DFT results

[DFT-r2SCAN] O_i near the a-HfO2/a-InGaZnO4 interface, 0.8 Å into the amorphous InGaZnO4 from interface 2, bonded to 1 Hf + 1 In + 1 O at charge +1, bonded to 1 Ga + 2 Hf at charge -2 (remark: one site in one model; a metastable level in HSE06; the glass itself may hold the carrier; includes a wider rearrangement of the stack; the defect moves or rebonds away from this site; not converged with the cell's size; its depth differs with its charge; the same calculation in HSE06 missed its lab check): (-1/-2) charge transition level above the VBM of amorphous InGaZnO4 = 0.89 eV
[r²SCAN+rVV10//rev-vdW-DF2] O-precovered Ir(211) (9.1 O per nm²) with adsorbed O3, 1.09 nm² cell (remark: the same calculation in rev-vdW-DF2 missed its lab check on clean surfaces; the layer rearranges into a higher form than its reference, and a lower one may exist; an adsorbed state may be short-lived; it may split as it lands; the layer has a lower arrangement that the search missed; the search may have missed a lower arrangement of the layer): binding energy to the surface (negative if bound) = -1.61 eV
[HSE06-D3(BJ)//r²SCAN+rVV10] hydrogen-terminated silicon (111) with one Si-H bond per top-layer atom, etch step (*Si)Ge(OH)3 + H(g) → *Si• + GeH(OH)3(g) (H• breaking the last Ge-Si back bond, from the Ge side), 1.15 nm² cell (remark: not checked against measurements): overall reaction energy (isolated reactants to isolated products) = -0.52 eV, ΔE_rxn from isolated reactants to adsorbed products (before desorption) = -0.92 eV, energy required to desorb the volatile reaction product = 0.40 eV
[ωB97X-D3(BJ)] transition state of the gas-phase oxidative addition Rh(acac)(CO) + HF → RhH(acac)F(CO), singlet path; acac: acetylacetonate: imaginary frequency ν‡ (absolute value) = 1091 cm^-1, sum of Hirshfeld charges on the atoms of the first reactant = 0.21 e
[DFT-HSE06] α-quartz SiO2, Li_i-Al_Si associate, charge -1, spin 1/2, about C1 symmetry, nucleus: Si with 4 O at 1.65 to 1.73 Å, with the most spin (remark: this charge is never the stable one): local spin population from Voronoi analysis = 0.316 electrons, l = 0 projected spin population in the atom's PAW sphere = 0.041 electrons, site-projected net spin of p character (PAW sphere) = 0.059 electrons, atomic d spin population ρd (PAW sphere) = 0.027 electrons
[r²SCAN+rVV10] CF2 adsorbed on clean tetragonal W2N(001) (β-Mo2N type), coverage 0.68 per nm², intact (remark: the surface is metastable, as it has a lower form; at best metastable, as a reacted form is lower in r2SCAN+rVV10): shortest interfacial C-W bond, adsorbate C to substrate W = 2.03 Å, largest change in d(C–F) from the free to the adsorbed molecule = 0.028 Å
[HSE06 on r²SCAN geometries] amorphous In-Ga-Zn oxide (In:Ga:Zn = 2:3:1), Zn atom (neighbours O at 1.96, 2.06, 2.12 and 2.22 Å; H at 1.73 Å; nearest metal In at 2.87 Å; 1.73 Å from the defect) at an O vacancy with one H 2.3 Å away (charge 0; as H on metal; the missing O was bonded to 2 In and 1 Ga; the metals nearest to the vacant site are Ga at 1.6 Å, In at 1.9 Å, In at 3.3 Å, In at 3.4 Å and Ga at 3.6 Å) (remark: not checked against measurements; a learned potential made the glass; the isotropic part lacks core polarization; this form is never the stable one in HSE06): ⁶⁷Zn isotropic hyperfine parameter A_iso = 7.6 MHz, ⁶⁷Zn HFC tensor principal value of least magnitude = 6.9 MHz, ⁶⁷Zn hyperfine tensor eigenvalue of second-largest magnitude = 7.2 MHz, zinc-67 principal hyperfine parameter A of largest magnitude = 8.7 MHz
[LC-ωPBE-D3(BJ)/SMD//B3LYP-D4] reaction of the F⁻ anion with SiF3–NHBH2 (model compound for SiBN) that cleaves the Si–N linkage in water, 3 further explicit waters, etchant at 1 mol/L, associative path (remark: this method missed its lab check; the change with temperature is unreliable; ωB97M-V's Si-N barriers are far below those from measured etch rates): decadic logarithm of the Eyring–Polanyi rate per bond in s⁻¹ at 80 °C with etchant at 1 mol dm⁻³ = 2.0
[DFT-HSE06] monoclinic ZrO2, N_O-Al_Zr associate, charge +3, spin 1/2, on the O site with 3 Zr at a mean 2.09 Å, about C1 symmetry, nucleus: Zr with 6 O at 2.01 to 2.28 Å and 1 N at 2.86 Å, 2.86 Å from the atom with the most spin (remark: the isotropic part is numerically unsure by about 3 MHz; the isotropic part lacks core polarization): A(⁹¹Zr) principal value (smallest in magnitude) = 0.34 MHz, A(⁹¹Zr) principal value (middle in magnitude) = 5.61 MHz, largest-magnitude principal value of the ⁹¹Zr hyperfine tensor = 6.67 MHz
[r²SCAN+rVV10] Si30C10O55H30 model of organosilicate glass (SiCOH) with a methyl-to-silicon ratio of 1:3, reaction Si-O + CH3OH → Si-OCH3 + H-O of one molecule with one Si-O bond, at one 1.6 Å bond picked as typical, with the attacked Si bonded to 4 O, and the leaving O to 2 Si at an angle of 147° to the bond (remark: this method missed its lab check on reaction energies; the glass is a bond-switching model): overall reaction energy from the free gas molecule and guest-free glass to the product (negative if downhill) = 0.18 eV
[DFT-HSE06] missing O atom near the interface of a SiO2 film on GaN(1-100), 4.5 Å into the amorphous SiO2 from interface 1, at a site bonded to 2 Si, Fermi level at the VBM of GaN, against O2 molecules (remark: one site in one model; not checked against measurements): E^f (q = +1) = 4.99 eV, E^f (q = 0) = 5.36 eV
[RPBE//rev-vdW-DF2] reaction Al(N(CH3)2)2(iPr-amd)* → Al(N(CH3)2)(iPr-amd)* + N(CH3)2* on Al-terminated Ni2Al3(10-11), iPr-amd: N,N'-diisopropylacetamidinate: barrier height from the adsorbed reactant to the transition state = 0.35 eV, ETS relative to the gas-phase reactant = 0.12 eV
[ωB97M-V//ωB97X-D3(BJ)] the reactant complex of the gas-phase ligand exchange Zr(N(CH3)2)4 + Al(CH3)3 → Zr(N(CH3)2)3(CH3) + Al(N(CH3)2)(CH3)2, singlet (remark: not checked against measurements): enthalpy relative to the separated reactants at 298 K = -128.0 kJ mol⁻¹
[LAK with a full core hole on r²SCAN geometries] a-In–Ga–Zn–O with cation ratio In:Ga:Zn = 2:1:1, O atom (neighbours Ga at 1.88 Å (which has 4 O), In at 2.12 Å (5 O), In at 2.24 Å (6 O), In at 2.65 Å (6 O)), defect-free, quenched sample 6, 1 eV broadening, energy scale calibrated to ZnO's measured peak (remark: such values missed their lab check; a learned potential made the glass): photon energy at which the O K-edge absorption cross section first reaches 0.25 Mb = 531.62 eV, O K-edge absorption centroid position in the 528–548 eV window = 538.40 eV, E_peak (O K-edge XAS, peak 1 of 4) = 534.3 eV, O K-edge absorption peak energy (2nd of 4 peaks) = 538.2 eV, E_peak (O K-edge absorption, peak 3 of 4) = 543.7 eV, position of the 4th of 4 absorption peaks at the O K edge = 546.7 eV
[RPBE] Al at the coincidence interface of W(001) with TiN(001), one solute atom per 0.80 nm², matched at 8:9 surface cells, rotated by 45°, TiN strained by -0.2% and -0.2% (remark: the same calculation in r2SCAN missed its lab check; an idealized interface, with no sites tried inside the TiN): Rice-Wang strengthening energy per solute atom (positive = strengthening, negative = embrittling), solute remaining on the W surface = -1.05 eV
[DFT-HSE06] ordered Hf0.5Zr0.5O2 (#7), Y_Hf-La_Zr associate, polar orthorhombic phase, Hf and Zr in alternate (001) planes, charge -1, spin 1/2, about C1 symmetry, nucleus: O with 1 Zr at 2.10 Å, 2 Hf at 2.12 to 2.28 Å and 1 La at 2.45 Å, 4.7 Å from the atom with the most spin (remark: this charge is never the stable one): smallest-magnitude principal value of the ¹⁷O hyperfine tensor = -0.54 MHz, ¹⁷O HFC principal value Aii (second largest in magnitude) = -0.55 MHz, largest-magnitude principal value of the ¹⁷O hyperfine tensor = -8.18 MHz, core contribution to the ¹⁷O Fermi contact term = 2.12 MHz